Calculated properties

According to RPBE, Zr diffusion in bulk fcc Al (remark: the same calculation in r2SCAN missed its lab check) has a Zr–V pair migration energy (Al sites) of 1.23 eV.